## rhombohedral ScAlCO (space group R-3m, no. 166)
HSE06 results
theoretical direct band gap: 2.412 eV

## In5P2Sb3 (space group I-4m2)
PBE results
volume: 32.2 Å^3/atom

## Bi₂SeTe₂, sheet, in-plane uniaxial ε = +2%, ⊥ shortest lattice translation
r²SCAN results
remark: doubtful
E_vac − E_CBM: 4.99 eV

## monoclinic Ru₅Rh (space group C2/m, no. 12), ε_biax = +1.6% in the (001) plane
PET-OMat-S (machine-learned potential) results
elastic strain energy: 13.78 meV/atom
average in-plane stress (tensile positive): 9.578 GPa

## trigonal HfNb₅N₆ (space group P-31m, no. 162)
MACE-MPA-0 (machine-learned potential) results
ΔH_f: -1.07 eV per atom

## orthorhombic VZrN₂Cl (space group F222, no. 22)
PBEsol results
cell length a: 5.101 Å
cell parameter along the b axis: 5.107 Å
unit cell dimension c: 11.55 Å
ρ_calc: 4.537 g/cm3
average nearest-neighbor distance: 2.042 Å

## Li2TaNbO6 (space group C2)
HSE06@PBE results
theoretical E_gap: 5.78 eV

## tetragonal Y₂Fe₂O₃S₃ (space group P-4m2, no. 115)
PBEsol results
DOS within ~0.2 eV of E_F: 0.644 states/eV per atom
spin polarization ratio near the Fermi energy: -60.29 %
largest single-site spin moment (m_max): 1.741 μ_B

## rhombohedral PbHgS₂ (space group R3m, no. 160)
PBE results
CBM effective mass: 0.13 m_e

## trigonal SnSi₅C₆ (space group P31m, no. 157)
PBEsol results
cell length a: 5.462 Å
unit cell dimension c: 5.173 Å
ρ_calc: 4.116 g/cm3
average nearest-neighbor distance: 1.905 Å

## InGa6As7 (space group R3m), at 6 GPa
PBEsol results
cell length a: 3.943 Å
unit cell dimension c: 67.82 Å
ρ_calc: 5.769 g/cm3
average nearest-neighbor distance: 2.400 Å
shortest In–neighbor distance in the first coordination shell: 2.505 Å
d_max from In to its first coordination shell: 2.557 Å

## orthorhombic TiWO₅ (space group Amm2, no. 38), ε_biax = +2.4% in the (010) plane
PBE results
cell length a: 3.878 Å
cell parameter along the b axis: 3.778 Å
unit cell dimension c: 13.15 Å
ρ_calc: 5.372 g/cm3
average nearest-neighbor distance: 1.914 Å
shortest W–neighbor distance in the first coordination shell: 1.823 Å